| compound | space group | theory | permittivity at 633 nm (ε1) | permittivity at 633 nm (ε2) |
|---|---|---|---|---|
| Sr6In5Al | Cmmm | r2SCAN | -8.1 | 10 |
| Mo3PdPtN | P213 | r2SCAN | 0.30 | 43 |
| Sc2Rh5AlB2 | P4/mbm | r2SCAN | 5.6 | 19 |
| ZrTa2Ga2 | P4/mbm, no. 127 | r2SCAN | 4.8 | 16 |
| Rh5PdIn6 | Cmmm | r2SCAN | -0.94 | 14 |
| Ca2Cu3Zn4Al | P-4m2 | r2SCAN | -20 | 12 |
| Ca3AgO4 | Pm-3m, no. 221 | r2SCAN | 0.15 | 0.41 |
| LaRuZn | P21/c | r2SCAN | 0.13 | 28 |
| ScMg3Ir8 | P3m1 | r2SCAN | -2.2 | 33 |
| Th2Rh5Ge2 | P4/mmm, no. 123 | r2SCAN | 1.5 | 27 |
| SrPd4Ag | F-43m, no. 216 | r2SCAN | -5.4 | 13 |
| La2Pd3AuZn4 | P-4m2, no. 115 | r2SCAN | -5.5 | 14 |